Computed values

amorphous In-Ga-Zn oxide (In:Ga:Zn = 4:2:3), Ga atom (bonded to 4 O; 3.33 Å from the defect) at interstitial H (charge +1; as a hydroxyl; nearest metals Zn at 2.5 Å, In at 2.6 Å, In at 2.9 Å, In at 3.1 Å and Ga at 3.2 Å) | r2SCAN meta-GGA (remark: not checked against measurements; a learned potential made the glass; without the cell's charged background, about 0.2 eV higher per unit of positive charge; with the core hole its sign may differ) | Ga 1s XPS binding energy shift (initial-state approximation) referenced to the mean of all Ga sites in the defect-free film 0.25 eV | initial-state Ga 1s core-level binding energy shift relative to the same atom in the defect-free structure 0.08 eV